First-principles data

Mo₂VRh in P4/mmm (on the lattice of Ta2VRh) was studied in hybrid DFT (HSE06), where its calculated band gap equals 0.00 eV.
SrRhP in P6̄m2 was studied in LAK, where its volume equals 22.2 Å³ per atom.